Calculated properties

[rev-vdW-DF2] CCHC(O)CHCCHC adsorbed on Ru(0001): d(C_ads–Ru_surf), shortest = 2.00 Å, d(O_ads–Ru_surf), shortest = 2.17 Å, longest carbon-carbon bond length in the adsorbate = 1.48 Å, length of the C–O bond in the adsorbed state = 1.32 Å